Computed values

## Cs2MoCl4 (space group P4/mmm)
r2SCAN+U+rVV10 results
formation energy per atom: -1.77 eV atom⁻¹

## LiMnTe2 (space group #7)
r2SCAN results
formation energy per atom: -0.57 eV atom⁻¹

## Rb3FeCl5 (space group Cmcm)
r2SCAN+rVV10 results
formation energy per atom: -1.89 eV atom⁻¹

## Cs2Np2F13 (space group P-3)
r2SCAN results
formation energy per atom: -3.30 eV atom⁻¹

## NiBO3 (space group R-3)
r2SCAN results
formation energy per atom: -1.77 eV atom⁻¹

## Rb2CrP2 (space group #12)
r2SCAN+rVV10 results
formation energy per atom: -0.47 eV atom⁻¹

## SrPdAl2H2 (space group Cmcm), no spin
r2SCAN results
formation energy per atom: -0.41 eV atom⁻¹

## La3Au3Sb4 (space group #220)
r2SCAN results
formation energy per atom: -1.09 eV atom⁻¹

## Ac2MnFeO6 (space group #12)
r2SCAN+U results
formation energy per atom: -2.91 eV atom⁻¹

## NiBeSi (space group F-43m)
r2SCAN results
formation energy per atom: -0.24 eV atom⁻¹

## Rb2PdI4 (space group #123)
r2SCAN+rVV10 results
formation energy per atom: -1.07 eV atom⁻¹

## CoMn2OsO6 (space group #1)
r2SCAN+U results
formation energy per atom: -1.60 eV atom⁻¹

## Cs2CoBr4 (space group #62)
r2SCAN results
formation energy per atom: -1.51 eV atom⁻¹

## Tl2Hg3Se4 (space group #15)
HSE06+D3 results
formation energy per atom: -0.33 eV atom⁻¹

## TbPd4In3 (space group P4/mmm)
PBE results
formation energy per atom: -0.63 eV atom⁻¹

## strontium orthogermanate (space group #70)
PBE results
formation energy per atom: -2.50 eV atom⁻¹

## LiC2 (space group #191)
PBE results
formation energy per atom: 0.18 eV atom⁻¹

## KAgThS3 (space group #63)
r2SCAN results
formation energy per atom: -1.63 eV atom⁻¹

## Sr3Co2O7 (space group #139)
r2SCAN+U results
formation energy per atom: -2.11 eV atom⁻¹

## ZrTa2WOs2 (space group #123)
r2SCAN results
formation energy per atom: -0.41 eV atom⁻¹

## silver orthoborate-II (space group #167)
r2SCAN results
formation energy per atom: -0.99 eV atom⁻¹

## Sc3ZnB4 (space group #47)
r2SCAN results
formation energy per atom: -0.71 eV atom⁻¹

## Mn2BeB2 (space group Cmmm)
r2SCAN results
formation energy per atom: -0.34 eV atom⁻¹

## Rb2NbHO3 (space group I4mm)
HSE06 results
formation energy per atom: -1.89 eV atom⁻¹